Computed values

PBE predicts that GaAlN2 (space group R3m) (remark: without LO-TO splitting) has an ω<sub>max</sub>(Γ) of 692 cm⁻¹.

PBE predicts that Be12V (space group I4/mmm) has a computed bandgap energy of 0.00 eV. In experiments on Be12V (I4/mmm), the band gap is 0 eV (a metal, no gap).